At the HSEsol level, a Zn antisite on the In site (Zn_In) in monoclinic InGaZnO₄ (#10) (cation-ordered structure, lowest-energy configuration for each charge state) (remark: the supercell may bias an open shell's anisotropy; not checked against measurements) shows a slope of the formation energy with tensile biaxial strain in the (001) plane (charge +1, Fermi level at the valence band top) of 89 meV/% and a slope of the formation energy with tensile strain under uniaxial stress along [100] (charge +1, Fermi level at the valence band top) of 39 meV/%.

At the LAK on r2SCAN geometries level, an O atom (bonded to 3 In and 1 Ga; 2.97 Å from the defect) at an O vacancy holding one H (charge -1; as H on metal; the missing O was bonded to 3 In; nearest metals In at 1.5 Å, In at 2.2 Å, Ga at 2.5 Å, In at 2.7 Å and In at 3.5 Å) in In-Ga-Zn oxide (amorphous, 3:1:2 metal atomic ratio) (remark: such values missed their lab check; a learned potential made the glass; it may ionize in a larger cell; metals trap two of the electrons, and in HSE06 such forms are almost never as stable as charge +1; includes a lasting rearrangement of the glass) shows a quadrupole coupling C_Q of ¹⁷O of 2.51 MHz.

According to r2SCAN, the Ni interstitial (Niᵢ) in MgO (charge state q = 0) (remark: rough, as an atom is too loosely held to be harmonic) has an on-site force constant of Ni (softest direction) of 5.9 eV/Å², an on-site force constant of Ni (intermediate direction) of 27.6 eV/Å² and an on-site force constant of Ni (stiffest direction) of 30.5 eV/Å².

At the B3LYP-D4/C-PCM level, the second transition state in the aqueous cleavage of the Ge-H bond of Ge(SiH3)2F-H (a cluster model of SiGe) by HF (3 further explicit waters, etchant at 1 mol/L, associative path; at this point: Ge-H breaks and H transfer) shows a Ge-H distance (bond to the leaving group) of 1.910 Å and a magnitude of the imaginary frequency of 1026 cm-1.